First-principles data

According to r²SCAN, PtYSr (Pnma) has a calculated band gap of 0.0 eV. According to r2SCANh, LiInSi2As4 (I-4) has a net moment of 0.0 μB/atom.